Computed values

r2SCAN run on RbFeO2 (Fd-3m) finished: net spin moment = 0.00 Bohr magnetons per atom
PBE run on hexagonal Sc2Mo3Zn (P63/mmc) finished: net spin moment = 0.00 Bohr magnetons per atom
r2SCAN+rVV10 run on tetragonal RbScF4 (P4/mmm) finished: net spin moment = 0.00 Bohr magnetons per atom
HSEsol run on hexagonal caesium germanium chloride (P63mc) finished: net spin moment = 0.00 Bohr magnetons per atom
r2SCAN run on RuRh4Ga5 (C2/m) finished: net spin moment = 0.00 Bohr magnetons per atom
r2SCAN run on monoclinic Y2Au3Si (Cm) finished: net spin moment = 0.00 Bohr magnetons per atom
r2SCAN run on trigonal Li2Ba2Ir2O9 (P-3m1) finished: net spin moment = 0.40 Bohr magnetons per atom
r2SCAN+D4 run on As2TeSeS (P1) finished: net spin moment = 0.00 Bohr magnetons per atom
r2SCAN run on cubic K2NaBF6 (Fm-3m) finished: net spin moment = 0.00 Bohr magnetons per atom
r2SCAN+U run on NaFeOF2 (Pna21) finished: net spin moment = 0.00 Bohr magnetons per atom
r2SCAN run on rhombohedral ThNi2Si (R-3m) finished: net spin moment = 0.00 Bohr magnetons per atom
r2SCAN run on SmSbTe (I4/mmm) (remark: 4f moments left out) finished: net spin moment = 0.00 Bohr magnetons per atom
r2SCAN run on orthorhombic MoCoBe (Cmcm) finished: net spin moment = 0.62 Bohr magnetons per atom
r2SCAN run on cubic Mn8Ni6Si3 (Pm-3m) finished: net spin moment = 0.00 Bohr magnetons per atom
r2SCAN+rVV10 run on GdGaI (P-3m1) finished: net spin moment = 0.00 Bohr magnetons per atom
PBE run on hexagonal La3Y2NiPb3 (P63/mcm) finished: net spin moment = 0.00 Bohr magnetons per atom
r2SCAN run on Th3Co3Sb4 (I-43d) finished: net spin moment = 0.30 Bohr magnetons per atom
r2SCAN run on monoclinic SiB6O11 (C2) finished: net spin moment = 0.00 Bohr magnetons per atom
r2SCAN run on orthorhombic Cs2AuIn (Cmcm) (remark: the magnetic order is undecided) finished: net spin moment = 0.10 Bohr magnetons per atom
PBE run on monoclinic Li7Si2 (C2/m) finished: net spin moment = 0.00 Bohr magnetons per atom
r2SCAN run on tetragonal ytterbium dichloride (P42/mnm) finished: net spin moment = 0.00 Bohr magnetons per atom
r2SCAN run on monoclinic Na2Fe3O4N (P21) finished: net spin moment = 0.00 Bohr magnetons per atom
r2SCAN run on rhombohedral Ba2Pt9Ag2Cd6 (R-3m) finished: net spin moment = 0.00 Bohr magnetons per atom
r2SCAN+U run on monoclinic Fe2GaCrO6 (Pc) finished: net spin moment = 0.00 Bohr magnetons per atom